| formula | symmetry | case | theory | remark | result |
|---|---|---|---|---|---|
| Mo<sub>4</sub>S<sub>3</sub>SeTe<sub>4</sub> | - | neutral molybdenum-site vacancy (next to 3 S and 3 Te) in a sheet, pure-element reservoirs, 36-atom supercell | GGA-PBEsol | - | formation energy 4.9 eV |
| ferroelectric LiNbO3 | R3c | Hg substituting for Li, 1 in 8 | LAK | doubtful: it includes the strain energy of another functional's geometry | substitution energy 6.6 eV |
| willemite-II N<sub>4</sub>Si<sub>3</sub> | - | neutral nitrogen-site vacancy, 28-atom simulation cell | r2SCAN+D3(BJ) | - | net spin moment of the cell 1 μB; largest spin moment on one atom 0.103 μB |
| (11-20) PtSeTe surface | P3m1 | 9.8 Å thick layer | GGA-PBE | - | work function 5.0 eV |
| Ga<sub>4</sub>Na | I4/mmm | tungsten atom occupying a sodium lattice site, substitution level 1/5 | GGA-PBEsol | - | mean distance from the doped site to its 16 nearest neighbours 3.377 Å; change in volume per atom 1.435 % |
| Pb3Zr2TiO9 | P3m1 | - | GGA-PBEsol | - | volume 14 Å³/atom |
| MoSi<sub>4</sub>W | - | film with its surfaces parallel to the (100) planes, approximately 8 Å in thickness, {001}-oriented in the parent tetragonal frame, arsenic in place of the outermost silicon | GGA-PBEsol | - | work function 4.8 eV |
| C<sub>2</sub>MoW | Pmm2 | neutral molybdenum-site vacancy, pure-element reservoirs, 32-atom supercell | PW91 | doubtful: it includes the strain energy of another functional's geometry | formation energy 5.9 eV |